Compound  System  Method  Remark  Dissociation energy at 0 K [eV]
the gas-phase dissociation SbF⁻ → Sb⁻ + F  -  ωB97M-V//ωB97X-D3(BJ)  not checked against measurements  4.41
gas-phase dissociation SiMe(NH2)2⁺ → SiMe(NH2)⁺ + NH2  -  ωB97M-V//ωB97X-D3(BJ)  not checked against measurements  5.33
the gas-phase dissociation BiH⁻ → Bi + H⁻  -  ωB97M-V//ωB97X-D3(BJ)  not checked against measurements  2.75
CHFI⁻(g) → CHI⁻(g) + F(g)  -  ωB97M-V//ωB97X-D3(BJ)  not checked against measurements  4.74
gas-phase dissociation Ti(MeCp)I3⁻ → Ti(MeCp)I2 + I⁻  -  ωB97M-V//ωB97X-D3(BJ)  not checked against measurements; far from the other functionals  1.88
WH2F⁻(g) → WH2⁻(g) + F(g)  -  ωB97M-V//ωB97X-D3(BJ)  not checked against measurements  6.13
gas-phase dissociation W(vinyl)F5⁻ → W(vinyl)F4 + F⁻  -  ωB97M-V//ωB97X-D3(BJ)  not checked against measurements  3.84
gas-phase dissociation HfH(NMe2)3⁻ → HfH(NMe2)2⁻ + NMe2  -  ωB97M-V//ωB97X-D3(BJ)  not checked against measurements; more diffuse functions might bind the anion more; the ion is at best metastable  3.59
gas-phase dissociation SiEt3Cl⁺ → SiEt3⁺ + Cl  -  ωB97M-V//ωB97X-D3(BJ)  not checked against measurements  1.96
Al(SiH3)⁺ + H dissociation pathway of isolated AlH(SiH3)⁺  -  ωB97M-V//ωB97X-D3(BJ)  not checked against measurements  2.90
Rh(O2CH)2⁻(g) → Rh(O2CH)(g) + O2CH⁻(g)  -  ωB97M-V//ωB97X-D3(BJ)  not checked against measurements  2.46
gas-phase dissociation n-C3F7OCH3⁺ (in loosely held pieces) → C2F5 + CH3OCF2⁺  parent molecule: heptafluoropropyl methyl ether  ωB97M-V//ωB97X-D3(BJ)  not checked against measurements  0.12